DFT results

At the r2SCAN+rVV10 level, a C atom (in C2H5OSi; bonded to 3 H and C) of the adsorbed product of the step O-H* + (O)2Si(OEt)2* → (O)3Si(OEt)* + EtOH (earlier: Si(OEt)4 binds at O-H and loses OEt as EtOH, then the grafted group loses OEt as EtOH to another O-H) on amorphous SiO2 with 4.1 OH groups/nm² (coverage 0.69 per nm²) (remark: one small patch, and a learned potential made the glass; the surface is metastable, as it has a lower form; the product may have lower forms) shows a r(C-H) of 1.09 angstrom, a r(C-C) of 1.51 angstrom and a height relative to the topmost heavy atom of the surface before adsorption of 3.0 angstrom.
According to r2SCAN, interstitial H near the interface of Si3N4 on the polar faces of Al0.25Ga0.75N (0.1 Å into the amorphous Si3N4 from interface 2, the N face, (000-1), of Al0.25Ga0.75N against Si3N4, bonded to 1 N at charge +1, bonded to 1 Si at charge -1, Fermi level at the VBM of Al0.25Ga0.75N, against H2 molecules) (remark: one site in one model; not checked against measurements) has a formation energy (q = +1) of -2.80 eV and a formation energy (q = -1) of 2.38 eV.
At the r2SCAN level, Ti-for-Co substitution at the coincidence-site-lattice interface of CoSi2(111) (Si-terminated) and TaN(0001) (WC-type, N-terminated) (one solute atom per 0.86 nm², matched at 7:12 surface cells, rotated by 10.9°, TaN strained by -2.2% and -2.2%) (remark: not checked against measurements; an idealized interface, with no sites tried inside the TaN; a lower structure may exist; the clean interface may be only metastable) shows a segregation energy from its most stable form, off the lattice sites beside an empty Co site, in bulk CoSi2 (negative if bound) (most stable site) of -2.91 eV.
At the r2SCAN level, a Ga atom (bonded to 4 O; 2.65 Å from the defect) at interstitial H (charge -1; as a hydroxyl; nearest metals Ga at 2.3 Å, Ga at 2.7 Å, Ga at 2.7 Å, Ga at 2.7 Å and In at 2.8 Å) in amorphous In-Ga mixed oxide with a molar In-to-Ga ratio of 1:5 (remark: not checked against measurements; a learned potential made the glass; metals trap two of the electrons, and in HSE06 such forms are almost never as stable as charge +1; includes a lasting rearrangement of the glass; without the cell's charged background, about 0.2 eV higher per unit of positive charge; with the core hole its sign may differ) shows an initial-state gallium 1s core-electron binding energy minus its mean value in the film without defects of -0.04 eV and a Ga 1s binding energy shift without final-state effects, relative to the same atom in the absence of the defect of 0.07 eV.
At the r2SCAN level, a Si dangling bond (backed by one Ge, one O and one Si) near the interface of HfO2/SiO2 on Si0.75Ge0.25(001) strained to Si (0.6 Å into the Si0.75Ge0.25 from interface 1, the upper (001) face of Si0.75Ge0.25 against SiO2, total charge 0, reaction: Si-H + H2S → Si-SH + H2) (remark: one path at one site in one model; an end point may not be fully relaxed; the reactants have a lower arrangement; not checked against measurements) shows a ΔEIS relative to a lone neutral passivated DB and H2S gas of -0.99 eV.
At the r2SCAN ΔSCF on r2SCAN+rVV10 geometries level, a C atom (in C5H7O2; bonded to O and 2 C; one of 2 alike) of reacted acetylacetone (enol) (split into C5H7O2 (on In) and H (on O)) on hydroxylated bixbyite In2O3(111), with 3.4 bridging OH per nm² (coverage 0.56 per nm²) (remark: not checked against measurements; other products may be lower; less sure, as electrons probably drifted into a level that the hole pulls down) shows a ΔBE of C 1s with respect to C bonded to O and 2 C in isolated acetylacetone (C-O 1.25 Å, C-C 1.43 to 1.50 Å) of -1.51 eV and a final-state (screening) part of the C 1s shift (relative to C bonded to O and 2 C in gaseous Hacac, C-O 1.25 Å, C-C 1.43 to 1.50 Å) of -1.45 eV.
At the HSE06 level, Ir at the Ga position in monoclinic gallium oxide (charge +2, spin 1, on the Ga site with 6 O at a mean 2.00 Å, about Cs symmetry, nucleus: Ga with 4 O at 1.81 to 1.94 Å, 3.39 Å from the atom with the most spin) shows a ⁶⁹Ga quadrupolar coupling constant CQ of 31.2 MHz, an asymmetry parameter η of 0.00, a N↑ − N↓ in the atom's Voronoi cell of 0.005 electrons, a l = 0 projected spin population in the atom's PAW sphere of 0.001 electrons, a site-projected net spin of p character (PAW sphere) of 0.004 electrons and an atomic d spin population ρd (PAW sphere) of 0.002 electrons.
At the r2SCAN level, a Ga atom (bonded to 4 O; 3.58 Å from the defect) at an O vacancy holding one H (charge -1; as H on metal; the missing O was bonded to 3 Ga and 1 Zn; nearest metals Ga at 1.6 Å, Ga at 1.7 Å, Ga at 2.3 Å, Zn at 2.6 Å and Ga at 3.4 Å) in amorphous Ga-Zn oxide (Ga:Zn = 5:1) (remark: such values missed their lab check; a learned potential made the glass; metals trap two of the electrons) shows a ⁷¹Ga NMR quadrupolar coupling parameter C_Q of 20.6 MHz and an electric field gradient asymmetry parameter of 0.32.
At the PBEsol on HSE06 geometries level, a Si dangling bond (backed by three Si, a model of the Pb1 centre) with added S (charge 0; spin moment 1 μB; 0.3 Å into the Si from the interface; nearest its centre are Si at 1.0 Å, S at 1.0 Å and Si at 2.2 Å) in a stack of SiO2 on (001) silicon (remark: atoms' shifts narrowly missed their lab check; one small model of the interface) shows a Si 2p ΔBE due to the defect (initial state, single atom, r = 1.0 Å from the defect centre) of 0.49 eV, a Si 2p ΔBE due to the defect (initial state, single atom, r = 2.2 Å from the defect centre) of 0.46 eV, a Si 2p ΔBE due to the defect (initial state, single atom, r = 3.0 Å from the defect centre) of 0.01 eV, a Si 2p ΔBE due to the defect (initial state, single atom, r = 3.1 Å from the defect centre) of 0.05 eV, a defect-induced initial-state O 1s binding-energy shift for one atom 3.5 Å from the defect center (lower-valued of 2 site types at that distance) of -0.10 eV and an initial-state O 1s core-electron binding energy shift (ΔCEBE) induced by the defect on one atom lying 3.5 Å from its centre, the higher in value of 2 classes at that radius of -0.02 eV.
At the ωB97X-D3(BJ) level, the ligand-exchange pathway from TaH3Br2 + BH3 to TaH4Br + BH2Br in the gas phase shows a 298 K reaction entropy at 1 bar of 18.3 J/(mol K) and a ΔZPVE from reactants to products of -4.7 kJ/mol.
At the BEEF-vdW on rescaled rev-vdW-DF2 geometries level, Ir in place of one Si atom 5.1 Å below the Si/Ti-terminated Ti5Si3(0001) surface (remark: the same calculation in rev-vdW-DF2 missed its lab check on pure metals; run without spin, though it may be magnetic) shows a substitution energy E_sub (Ir on the Si site, elemental solid reference states) of 0.82 eV.
At the HSE06 level, an interstitial Co atom in B-tantalum pentoxide (C2/c, No. 15) (remark: a lower state may be missing; less sure for a partly filled d or f shell; the host's gap is unsure; this method missed its lab check) shows a transition level (4+/3+) above Ev of 0.56 eV, a transition level (4+/3+) below Ec of 4.19 eV, a triple donor level (3+/2+) above Ev of 1.59 eV, a triple donor level (3+/2+) below Ec of 3.16 eV, a double donor level (2+/+) above Ev of 3.78 eV and a double donor level (2+/+) below Ec of 0.97 eV.